When gas-phase ligand exchange between SiHCl3 and In(CH3)3 to form SiCl3CH3 and InH(CH3)2 is calculated with PW6B95-D3(BJ)//ωB97X-D3(BJ) (remark: not checked against measurements), the Δ_rH(298 K) is -41.9 kJ mol⁻¹.
We ran PBE0-D3(BJ)//ωB97X-D3(BJ) on the oxidative addition IrH(PF3)3(g) + CH3OH(g) → IrH2(CH3O)(PF3)3(g) (remark: the same calculation in ωB97M-V missed its lab check on transition metals' reaction enthalpies; a species has a lower, rearranged form; strong spin-orbit coupling is left out; a species is a high-lying triplet, not what would really form) and found that its Δ_rH(298 K) is 243.4 kJ mol⁻¹.
We ran r2SCAN-D4//ωB97X-D3(BJ) on the gas-phase ligand exchange Sc(Me-amd)Cp2 + AlCl3 → Sc(Me-amd)CpCl + AlCpCl2 (Me-amd: N,N'-dimethylacetamidinate) (remark: not checked against measurements) and found that its Δ_rH(298 K) is 21.0 kJ mol⁻¹.
We ran PBE0-D3(BJ)//ωB97X-D3(BJ) on the gas-phase oxidative addition Mo(CH2CHCHCH2)2 + SiH2Cl2 → Mo(CH2CHCHCH2)2(SiH2Cl)Cl (remark: the same calculation in ωB97M-V missed its lab check on transition metals' reaction enthalpies) and found that its Δ_rH(298 K) is -126.9 kJ mol⁻¹.
When the gas-phase abstraction reaction of Cl atoms with Zn(CH3)2 to give Zn(CH2)(CH3) and HCl is calculated with PBE0-D3(BJ)//ωB97X-D3(BJ), the Δ_rH(298 K) is -15.3 kJ mol⁻¹.
We ran CCSD(T)//ωB97X-D3(BJ) on the gas-phase protolysis Al(C2H5)2(NH2) + NH3 → Al(C2H5)(NH2)2 + C2H6 and found that its Δ_rH(298 K) is -99.5 kJ mol⁻¹.
When the gas-phase reaction HfCl4 + B(OH)(OSiH3)2 → Hf(OB(OSiH3)2)Cl3 + HCl (second reactant: a molecular model of boron's hydroxyl; surface modeled: silica) is calculated with r2SCAN-D4//ωB97X-D3(BJ) (remark: not checked against measurements; the new group bends back onto the metal, which a surface may not allow), the Δ_rH(298 K) is 3.2 kJ mol⁻¹.
When the gas-phase ligand exchange Rh(acac)(cod) + SiH2Cl2 → RhH(cod) + SiHCl2OC(CH3)(CHC(CH3)(O)) (acac: acetylacetonate, cod: 1,5-cyclooctadiene) is calculated with r2SCAN-D4//ωB97X-D3(BJ) (remark: not checked against measurements), the Δ_rH(298 K) is 114.1 kJ mol⁻¹.
When the gas-phase abstraction Co(Me-amd)2 + OH → Co(CH3NC(CH3)NCH2)(Me-amd) + H2O (Me-amd: N,N'-dimethylacetamidinate) is calculated with r2SCAN-D4//ωB97X-D3(BJ) (remark: the same calculation in ωB97M-V missed its lab check on transition metals' reaction enthalpies; spin-contaminated), the Δ_rH(298 K) is -166.1 kJ mol⁻¹.
When gas-phase ligand exchange between WH3(O)Cl and BH3 to form WH4(O) and BH2Cl is calculated with r2SCAN-D4//ωB97X-D3(BJ) (remark: not checked against measurements), the Δ_rH(298 K) is 98.7 kJ mol⁻¹.
When gas-phase ligand exchange between SiHBr3 and SiH4 to form SiH2Br2 and SiH3Br is calculated with PW6B95-D3(BJ)//ωB97X-D3(BJ) (remark: not checked against measurements), the Δ_rH(298 K) is 2.8 kJ mol⁻¹.
We ran PW6B95-D3(BJ)//ωB97X-D3(BJ) on the gas-phase abstraction Ru(chd)(CO)3 + Br → Ru(cyclo[CH2CHCHCHCHCH])(CO)3 + HBr (chd: 1,3-cyclohexadiene) (remark: the same calculation in ωB97M-V missed its lab check on transition metals' reaction enthalpies) and found that its Δ_rH(298 K) is -6.7 kJ mol⁻¹.